Calculated properties

gaseous SiCl3(O2CH)⁻ (doublet, anion of: trichloro(formato)silane) was studied in ωB97X-D3(BJ), where its smallest ∠(Cl–Si–O) equals 84 degrees, its maximum bond angle θ(Cl-Si-O) equals 108 degrees and its angle O-Si-O equals 16 degrees.